Crystal & System & Functional & Remark & Mean energy of the Se p level in the conduction band (above the valence band edge) [eV] & Bottom of the Se p level in the conduction band (above the valence band edge) [eV] & Top of the Se p level in the conduction band (above the valence band edge) [eV] & Filling of the Se p level in the conduction band [%] & Share on Se of the Se p level in the conduction band [%] \\
\hline
4H polytype of SiC (P6₃mc) with selenium substituted for 2.78% of its silicon atoms (1.3×10²¹ dopants per cm³) & periodic supercell, dopant charge state q = 0, k site next to 4 C, undoped r2SCAN cell parameters, site point group 3m, SOC not included & LAK on r2SCAN geometries & not checked against measurements; another form is close in energy, and other methods may prefer it & 3.52 & 3.12 & 3.92 & 0.0 & 29 \\